Computed values

[r²SCAN+U] ZnFeO(AsO4) (P212121): As–O nearest-neighbor distance = 1.67 Å, Fe–O nearest-neighbor distance = 1.88 Å, Zn–O nearest-neighbor distance = 1.88 Å